At the harmonic transition-state theory on r2SCAN+rVV10//rev-vdW-DF2 level, the splitting of Si<sub>3</sub>H<sub>8</sub>* into SiH<sub>3</sub>SiH<sub>2</sub>* and SiH<sub>3</sub>* on the silicon-terminated (110) face of Mo<sub>3</sub>Si already carrying 17.0 adsorbed oxygen atoms per square nanometer (in-plane cell area 1.35 nm²) (remark: the same calculation in rev-vdW-DF2 missed its lab check on clean surfaces' barriers; the layer has a lower arrangement that the search missed; the surface itself rearranges; the program warned about an electronic state; counts from the reactant's rearranged layer; the top may be too high, as its layer is in a higher form than the reactant's; the search may have missed a lower arrangement of the layer; may include a further rebuilding of the surface; no saddle, and the path may rise further) shows a log10 of the probability of reaction per impinging gas molecule at 300 °C, provided the layer does not block it of -25.3.
According to HSE06, N_Si + H near the SiO<sub>2</sub>/Si(001) interface (model 2) (z = 3.1 Å into Si, with z = 0 at interface 1) (remark: one site in one model; shallow levels aren't counted) has a stable charge state throughout the Si band gap of 0.00 e.
According to HSE06 (relaxed in HSE06), low-density a-InGaZnO<sub>4</sub> (5.53 g/cm³) with interstitial H (sample mean, E<sub>F</sub> at the conduction-band edge, referenced to ½H<sub>2</sub>) (remark: a learned potential made the glass; the activation energy is too high, to judge by measurements) has an E<sub>f</sub> + E<sub>m</sub> (lowest formation energy, long-range migration barrier), q = +1 of 0.38 eV.
According to r2SCAN on HSE06 geometries, a defect pair of substitutional carbon on the oxygen site and substitutional gallium on the zirconium site (CO–GaZr) in monoclinic ZrO<sub>2</sub> in P2<sub>1</sub>/c (charge 0, spin 1/2, on the O site with 3 Zr at a mean 2.09 Å, about C1 symmetry, nucleus: Zr with 7 O at 2.04 to 2.35 Å, 3.32 Å from the atom with the most spin) (remark: this charge is never the stable one; the isotropic part lacks core polarization; in a test radical the isotropic part was over 25% off the all-electron value) has a ⁹¹Zr anisotropic hyperfine coupling constant b (A∥ = a + 2b) of -1.49 MHz.
At the rev-vdW-DF2 level, BH<sub>2</sub>OC(CH<sub>3</sub>)(CHC(CH<sub>3</sub>)(O))* → BH<sub>2</sub>* + acac* on Ru(10-11) (acac: acetylacetonate) (remark: this method missed its lab check; a lower, chelated state may have been missed) shows an activation energy from the adsorbed reactant of 0.78 eV.
At the r2SCAN+rVV10 level, W-site Cr in free-standing 2H-WTe<sub>2</sub> single layer (remark: such values missed their lab check) shows an acceptor level (0/1-) above E<sub>v</sub> of 0.97 eV, an acceptor level (0/1-) below E<sub>c</sub> of 0.20 eV, a (0/-1) charge transition level relative to the vacuum level of -3.90 eV, a double acceptor level (1-/2-) above E<sub>v</sub> of 1.71 eV, a double acceptor level (1-/2-) below E<sub>c</sub> of -0.53 eV and a (-1/-2) charge transition level relative to the vacuum level of -3.17 eV.
At the RPBE at r2SCAN's lattice level, a defect pair of substitutional fluorine on the oxygen site and a missing oxygen atom (FO–VO) in hafnon (HfSiO<sub>4</sub>) (charge +3, C1 symmetry, atom: the defect's F, with 2 Hf and 2 O as neighbours) shows an Einstein wavenumber ν̃_E in the stiffest direction with the remaining atoms held fixed of 447 cm^-1.
According to r²SCAN, a defect pair of substitutional beryllium on the gallium site and substitutional zirconium on the gallium site (BeGa–ZrGa) in beta-Ga<sub>2</sub>O<sub>3</sub> in C2/m (Ga site (4 × O, 1.84–1.87 Å) + Ga site (6 × O, 1.94–2.08 Å), q = 0) (remark: such values missed their lab check, which had only other elements) has a ΔE<sub>B</sub>(Ga 2p) w.r.t. perfect bulk (initial-state approx., 1 atom, 2.7 Å from defect center) of 0.09 eV, a ΔE<sub>B</sub>(Ga 2p) w.r.t. perfect bulk (initial-state approx., 1 atom, 2.8 Å from defect center) of 0.14 eV, an initial-state ΔE<sub>B</sub>(Ga 2p), defective minus perfect crystal, for a single atom 3.9 Å from the defect centre (lower signed value of 2 site types there) of -0.15 eV, a Ga 2p BE shift vs. defect-free bulk in the initial-state approximation (single atom 3.9 Å from the defect centre, higher-valued of 2 environments at this distance) of 0.17 eV, a ΔE<sub>B</sub>(Ga 2p) w.r.t. perfect bulk (initial-state approx., 1 atom, 4.1 Å from defect center) of -0.10 eV and a ΔE<sub>B</sub>(Ga 2p) w.r.t. perfect bulk (initial-state approx., 1 atom, 4.3 Å from defect center) of 0.13 eV.
At the r2SCAN+rVV10 level, the band of the symmetric Mo-C stretch of CH2 bonded to C and three Mo (mixed with the skeletal bend at Mo bonded to C and 10 Mo; one mode per cell) at the reacting site after the step Et* → CH2=CH2* + H* (earlier: Et is adsorbed alone) on bare Mo(110) (1.1 nm² cell) (remark: such values missed their lab check in r2SCAN+rVV10; the product may have lower forms) shows a harmonic vibrational wavenumber ν̃ of 395 cm^-1 and a harmonic frequency with H replaced by D of 373 cm^-1.
At the r2SCAN on HSE06 geometries level, a defect pair of substitutional hafnium on the lanthanum site and substitutional hafnium on the lanthanum site (HfLa–HfLa) in A-La<sub>2</sub>O<sub>3</sub> (charge -1, spin 1/2, about C1 symmetry, nucleus: La with 7 O at 2.37 to 3.10 Å, with the most spin) (remark: this charge is never the stable one; the cell is far too small for this state; the isotropic part lacks core polarization) shows an isotropic part of the ¹³⁹La hyperfine tensor of 65.6 MHz and an anisotropic HF constant b of ¹³⁹La (defined by A∥ = a + 2b) of 7.18 MHz.
At the r2SCAN+rVV10 level, Pca2₁ ZrO<sub>2</sub> with 6.25% Nd on cation sites, compensated by vacancies on 1.56% of O sites ((111) film, biaxial strain ε = +2%, one quasi-random cation arrangement in a Zr<sub>30</sub>Nd<sub>2</sub>O<sub>63</sub> cell) shows a ρ of 5.946 g/cm³ and an effective frequency of the polar phonons of 265 cm^-1.
At the r2SCAN with HSE06 band edges level, interstitial Mo in rhombohedral LaAlO3 in R-3c (remark: a lower state may be missing; the guest may have taken a host atom's site; an unsure finite-size correction) shows a ZPL (e⁻ capture at q = +4) of 2.71 eV, a Franck-Condon shift d<sub>FC</sub> for capture of an electron by a center of charge +4 of 1.42 eV and a PL FWHM (300 K, electron capture, initial charge +4) of 0.69 eV.
According to rev-vdW-DF2, the band of the O-H stretch of OH bonded to Hf (one mode per cell) at the reacting site after the step Hf-O-H* + ZnEt2 → Hf-O-ZnEt* + C2H6 (earlier: HfCl4 binds at O-H and loses Cl as HCl, then H2O replaces the grafted group's Cl with OH, releasing HCl (three times)) on (101)-oriented alpha-cristobalite SiO<sub>2</sub> with 4.9 Q3 Si-OH surface sites per nm² (in-plane cell area of 1.6 nm²) (remark: such values missed their lab check in r2SCAN+rVV10; the product may have lower forms) has a harmonic vibrational wavenumber ν̃ of 3732 cm^-1.
At the DD-r2SCAN level, Se on As's site next to a vacancy of As in zinc-blende GaAs in F-43m (net spin 0 μB at charge +2 and 1 μB at charge +1) (remark: one charge is never the lowest (negative U); the pair isn't bound at some charges; the carrier changes its orbital on the way; one vibration describes it poorly; from an extrapolated curve; such barriers missed their lab check, and real ones can be far lower) shows a classical barrier for electron capture at charge state +2 (configuration-coordinate diagram) of 0.04 eV.
At the transition-state theory on r2SCAN+rVV10 level, the reaction Ge-Se + H2S → Ge-SH + H-Se of one molecule with one Ge-Se bond in non-crystalline GeSe<sub>2</sub> (one representative site, d(Ge–Se) = 2.39 Å, ∠Ge–Se–Ge = 80°, attacked Ge bound to 4 Se, leaving Se to 2 Ge) (remark: not checked against measurements; a learned potential made the glass; no tunnelling or back reaction) shows a log10 of the pre-exponential factor in s⁻¹ at 900 °C, including the zero-point contribution of 12.6.
According to r²SCAN, N at a vacancy of Cu near Cu on Al's site in trigonal Al3 Cu2 in P-3m1 (on one Al 2d site) has a relaxation volume in a 180-site supercell of -4.2 Å3 and a d<sub>min</sub>(defect–Al) of 1.84 Å.